Calculations on Fr2 H2 Pt1 (No. 139) with r2SCAN+SOC (remark: doubtful: it includes the strain energy of another functional's geometry) yield a formation energy from the elements of -0.32 eV atom⁻¹.

With rSCAN, we obtain for Bi4 Ca1 Cs4 Mg2 Sr1 (No. 121) (remark: doubtful: it includes the strain energy of another functional's geometry) a formation energy from the elements of -0.73 eV atom⁻¹.

With MACE-MPA-0+D3(BJ) (machine-learned potential), we obtain for Bi2 S2 Te1 (No. 166) a formation energy from the elements of -0.35 eV atom⁻¹.

Calculations on MgHg2Se2S (P1) with PET-MAD-S 1.6 (machine-learned potential) yield a formation energy from the elements of -0.67 eV atom⁻¹.

With r2SCAN, we obtain for barite-type KBF4 a formation energy from the elements of -3.25 eV atom⁻¹. Experimentally, it has a formation enthalpy of -1887 kJ/mol (single crystal, 298 K, reaction calorimetry).

Calculations on As2 Sc1 Ti1 (No. 12) with PBEsol yield a formation energy from the elements of -1.15 eV atom⁻¹.

With r2SCAN+SOC, we obtain for Au3 La4 Ru1 (No. 25) a formation energy from the elements of -0.77 eV atom⁻¹.

Calculations on In3PAs2 (Pm) with optPBE-vdW yield a formation energy from the elements of -0.22 eV atom⁻¹.

With HSE06, we obtain for Mn2 Re1 Ta4 W1 (No. 25) a formation energy from the elements of 0.05 eV atom⁻¹.

Calculations on Hg1 S3 Zn2 (No. 156) with r2SCAN+SOC (remark: doubtful: it includes the strain energy of another functional's geometry) yield a formation energy from the elements of -0.72 eV atom⁻¹.

With MACE-MPA-0 (machine-learned potential), we obtain for baddeleyite TiO2 a formation energy from the elements of -3.13 eV atom⁻¹. In experiments on TiO2 (phase not stated), the formation enthalpy is -944 kJ/mol (298 K).

Calculations on Bi4 Br1 I3 Pb8 (No. 166) with PBEsol yield a formation energy from the elements of -0.28 eV atom⁻¹.

With HSE06, we obtain for ilmenite-type ZnSiO3 a formation energy from the elements of -2.30 eV atom⁻¹. As measured, ZnSiO3 (phase not stated) has a formation enthalpy of -2.555 eV/atom (298 K).

Calculations on Bi1 Se3 Sn1 (No. 11) with TM (remark: doubtful: it includes the strain energy of another functional's geometry) yield a formation energy from the elements of -0.38 eV atom⁻¹.

Calculations on Nb3CrAl2C2 (P3m1) with HSE06 (remark: doubtful: it includes the strain energy of another functional's geometry) yield a formation energy from the elements of -0.38 eV atom⁻¹.

Calculations on Ag2 La2 Si1 Sn1 (No. 156) with HSE06 (remark: doubtful: it includes the strain energy of another functional's geometry) yield a formation energy from the elements of -0.65 eV atom⁻¹.

Calculations on Ge1 Pb2 Si1 Sr2 (No. 31) with HSE06 (remark: doubtful: it includes the strain energy of another functional's geometry) yield a formation energy from the elements of -0.28 eV atom⁻¹.

Calculations on Ga1 Rh2 Sn1 Ta8 (No. 89) with PBEsol yield a formation energy from the elements of -0.14 eV atom⁻¹.

Calculations on Nb4Pd8TlInGa2 (Fmmm) with BEEF-vdW (remark: doubtful: it includes the strain energy of another functional's geometry) yield a formation energy from the elements of -0.27 eV atom⁻¹.

With MACE-MPA-0 (machine-learned potential), we obtain for B8 V1 W3 (No. 191) a formation energy from the elements of -0.27 eV atom⁻¹.

Calculations on As1 Bi1 P1 Sb1 (No. 1) with vdW-DF2 (remark: doubtful: it includes the strain energy of another functional's geometry) yield a formation energy from the elements of 0.15 eV atom⁻¹.

Calculations on Ga1 Mg1 Pd1 (No. 62) with GAM (remark: doubtful: it includes the strain energy of another functional's geometry) yield a formation energy from the elements of -0.44 eV atom⁻¹.

With SCAN+rVV10, we obtain for Ba2SeH2 (P-3m1) (remark: doubtful: it includes the strain energy of another functional's geometry) a formation energy from the elements of -1.30 eV atom⁻¹.

With vdW-DF-cx, we obtain for Pd2 S3 (No. 59) a formation energy from the elements of -0.39 eV atom⁻¹.